- YIr3Al2 in P6/mmm: r²SCAN field gradient Vzz (Ir) 23.6 ×10²¹ V/m², field gradient's asymmetry (Ir) 0.78, quadrupole coupling size (Ir) 466 MHz, highest NQR line (Ir) 256 MHz